{"formula": "CoSi2 (cobalt silicide)", "sg": "Fm-3m, no. 225", "case": "free-standing (111) slab, 3.07 nm thick,, 30 atomic layers, Si termination top and bottom, bulk-truncated d12(Si–Co) = 0.77 Å, ordered F adatoms (8.2 nm⁻²) on the top face only, 300 K, I ∥ [10-1], site-projected within atomic spheres", "xc": "DFT-r2SCAN", "share of the ballistic conductance (layer 30 from the top, Si) [%]": 2.0}
{"formula": "NiSi2", "sg": "Fm-3m", "case": "free-standing 1.24 nm thick (111) film, 12 atomic layers, both faces Si-terminated and cut 0.78 Å above the next Ni layer, with 8 Cl atoms/nm² adsorbed in an ordered layer on the top face, 300 K, current along [10-1], by projection on atomic spheres", "xc": "DFT-r2SCAN", "share of the ballistic conductance (layer 12 from the top, Si) [%]": 9.3}
{"formula": "Ir", "sg": "Fm-3m, no. 225", "case": "free-standing (100) slab, 0.77 nm thick,, slab of 4 atomic layers, ordered Cl adlayer (6.7 atoms/nm²) on the top surface, 300 K, transport along [011], projected onto atomic spheres", "xc": "DFT-r2SCAN", "share of the ballistic conductance (on the adsorbed Cl) [%]": 1.5, "share of the ballistic conductance (layer 1 from the top) [%]": 26.2, "share of the ballistic conductance (layer 2 from the top) [%]": 20.3, "share of the ballistic conductance (layer 3 from the top) [%]": 20.5, "share of the ballistic conductance (layer 4 from the top) [%]": 31.4}
{"formula": "NiSi (nickel silicide)", "sg": "Pnma, no. 62", "case": "free-standing (010) slab, 1.84 nm thick,, slab of 11 atomic layers, ordered N adlayer (3.5 atoms/nm²) on the top surface, 300 K, transport along [100], projected onto atomic spheres", "xc": "DFT-r2SCAN", "share of the ballistic conductance (on the adsorbed N) [%]": 0.7, "share of the ballistic conductance (layer 1 from the top, Ni/Si) [%]": 7.3, "share of the ballistic conductance (layer 2 from the top, Ni/Si) [%]": 7.7, "share of the ballistic conductance (layer 3 from the top, Ni/Si) [%]": 8.1, "share of the ballistic conductance (layer 4 from the top, Ni/Si) [%]": 8.4, "share of the ballistic conductance (layer 5 from the top, Ni/Si) [%]": 9.0}